Computed values

revTPSS predicts that Pb3S2Se (space group P4/mmm) (remark: doubtful: it includes the strain energy of another functional's geometry) has a formation energy per atom of -0.6 eV/atom.
rVV10 predicts that trigonal Sn<sub>3</sub>SSe<sub>3</sub>Te<sub>2</sub> (space group P3m1, #156) (cell parameters taken from Pt<sub>3</sub>SSe<sub>3</sub>Te<sub>2</sub>) has a softest optical mode frequency at q = 0 (negative if unstable) of 39.37 1/cm.
mBEEF predicts that orthorhombic molybdenum monoarsenide (space group Cmcm, #63) has a mean atomic volume of 16 Å^3/atom.
hybrid DFT (HSE06) gives rhombohedral PbZn<sub>4</sub>Se<sub>2</sub>Te<sub>3</sub> (space group R3m, #160) a mean atomic volume of 30 Å^3/atom.
MACE-MPA-0 (machine-learned potential) predicts that RuNi4 (space group R-3m) has a mean atomic volume of 12 Å^3/atom.
DFT (PBEsol) predicts that YMgGa (space group P63mc) (at 4 GPa) has a DOS within ~0.2 eV of E<sub>F</sub> of 0.526 states/eV per atom.
AM05 predicts that NaPbH (space group P21/m) has a formation energy per atom of 0.0 eV/atom.
DFT (PBEsol) gives trigonal Rb<sub>2</sub>Sn<sub>2</sub>PSb (space group P3m1, #156) a softest optical mode frequency at q = 0 (negative if unstable) of 35.24 1/cm.